Computed values

## Cd1 Se1 (P6₃mc), wurtzite structure, in tension along [2-1-10], other stresses relaxed
DFT-r2SCAN results
remark: on a k-mesh that may miss the band edges
computed band-gap energy at 0% tensile elongation: 1.09 eV
computed band-gap energy at 1% tensile elongation: 1.07 eV
computed band-gap energy at 2.5% tensile elongation: 1.03 eV
computed band-gap energy at 5% tensile elongation: 0.98 eV
computed band-gap energy at 7.5% tensile elongation: 0.94 eV
computed band-gap energy at 10% tensile elongation: 0.92 eV

## Al2 O3 (R3̄c), decohesion between adjacent (101̄4) planes, corundum-type structure, a cut that shares one atomic plane's atoms between the two sides, with O outermost on both sides
DFT-r2SCAN results
remark: this cut was chosen for its relaxed work, and a flat one may break fewer bonds; on a k-mesh that may miss the band edges
computed band-gap energy at an unrelaxed cleavage opening of 1.05 Å: 3.37 eV
computed band-gap energy at an unrelaxed cleavage opening of 1.4 Å: 2.18 eV
computed band-gap energy at an unrelaxed cleavage opening of 1.9 Å: 1.03 eV
computed band-gap energy at an unrelaxed cleavage opening of 2.6 Å: 0.28 eV
computed band-gap energy at an unrelaxed cleavage opening of 3.6 Å: 0.10 eV